Computed values

compound	space group	case	method	result
Pd2P2O7	C2/c	(20-1) surface	r²SCAN	E_surf 0.8 J m⁻²
AgInTeSe	I2_12_12_1, #24	-	r2SCAN+rVV10	incompressibility 48 GPa
Ba2PbInTi2Nb2O12	P-4m2, #115	(102) slab	r²SCAN	E_surf 0.9 J m⁻²
V3SiC2	P6_3/mmc, #194	-	r2SCAN, from the Fermi surface	⟨ω_p⟩ 4.22 eV